Computed values

Crystal; Space group; System; Theory; Remark; Result
diamond cubic Si; -; interstitial Ni atom adjacent to substitutional S (Ni_{i}–S_{Si}), lowest-energy configuration for each charge state; DD-r2SCAN; -; "donor level (0/+1) above Ev 0.50 eV; linear pressure coefficient of ε(+1/0) − E_VBM -18 meV/GPa; pressure coefficient of EC − ε(+1/0) 1 meV/GPa"
ordered Mg0.75Cd0.25Te; No. 215; Mn on the Mg site (Mn_{Mg}), ordered alloy; r2SCAN+rVV10 with HSE06 band edges; "not converged with the cell's size; spin-orbit coupling matters here, and is left out; less sure for a partly filled d or f shell; a charge may not be stable; the host's gap may be too narrow; this method missed its lab check"; "donor level (0/+1) above Ev 0.07 eV; donor level (0/+1) below Ec 2.69 eV"
ordered Ga0.5Al0.5Sb; No. 115; F on the Sb site (F_{Sb}), ordered alloy; r2SCAN+rVV10 with HSE06 band edges; "spin-orbit coupling matters here, and is left out; a charge may not be stable"; "transition level (0/+2) above Ev 0.26 eV; transition level (0/+2) below Ec 0.83 eV"
Ir interstitial in a-Al2SiO5; -; average of the lowest-energy sites of the cells; PBEsol on r2SCAN geometries; "not checked against measurements; a learned potential made the glass"; "transition level (+1/+3) above Ev 0.62 eV; donor level (0/+1) above Ev 2.06 eV; acceptor level (-1/0) above Ev 2.30 eV"